First-principles data

Calculations on rhombohedral ordered GeS0.25Se0.75 (R-3m) with PET-OMat-S (machine-learned potential) yield a ΔHf of -0.20 eV atom⁻¹.
Calculations on tetragonal ordered In0.5Ga0.5BN2 (I-42m) with RPA@r2SCAN yield a ΔHf of -0.28 eV atom⁻¹.
With DFT (PBEsol), we obtain for cubic Ga1 Ir1 Rh1 Zn1 (F-43m) a ΔHf of -0.49 eV atom⁻¹.
Calculations on MgZn5S3Te3 (P3m1) with DFT (PBEsol) yield a ΔHf of -0.59 eV atom⁻¹.
In experiments on C2 N2 Ni1 S2 (C2/m), the formation enthalpy is 22.8 kcal/mol (298 K). Calculations on monoclinic C2 N2 Ni1 S2 (C2/m) with rVV10 yield a ΔHf of 0.08 eV atom⁻¹.
With MS0, we obtain for tetragonal B3 C1 Co8 (P422) (remark: doubtful) a ΔHf of -0.03 eV atom⁻¹.
With r2SCAN meta-GGA, we obtain for SrSb3 (C2/m) a ΔHf of -0.54 eV atom⁻¹.
Calculations on trigonal ordered LiAlSe0.5Te1.5 (P3m1) with rMS-RPBEl (remark: doubtful: it includes the strain energy of another functional's geometry) yield a ΔHf of -0.09 eV atom⁻¹.
With r2SCAN+SOC, we obtain for rhombohedral ordered Cd0.4Zn0.6S0.8Se0.2 (R3m) a ΔHf of -0.88 eV atom⁻¹.
Calculations on orthorhombic Ag1 Au2 Ni2 Sn1 (Imm2) with HSE06 hybrid DFT yield a ΔHf of 0.12 eV atom⁻¹.
With PET-OMat-S+D3(BJ) (machine-learned potential), we obtain for RbKSb2S4 (C2) a ΔHf of -0.83 eV atom⁻¹.
Calculations on orthorhombic Ca1 Ge1 Si3 (Fmm2) with HSE06 hybrid DFT (remark: doubtful: it includes the strain energy of another functional's geometry) yield a ΔHf of 0.01 eV atom⁻¹.